DFT results

Calculations on a Si/Si1−xGex (x = 0.625) heterostructure on a (001) Ge substrate with HSE06 with spin–orbit coupling yield a conduction band offset Ec(second layer) − Ec(first layer) of 0.556 eV, a valence band offset Ev(first layer) − Ev(second layer) of -0.305 eV, a calculated band gap Eg of the first layer of 0.469 eV and a calculated band gap Eg of the second layer of 0.719 eV. Calculations on a rhombohedral RbSmS2 (10-11)/cubic NaCl (100) junction with r²SCAN+rVV10 yield a work of separation of 0.246 J m-2, a shortest distance across the interface of 2.76 Å and an interface dipole barrier of -0.337 eV.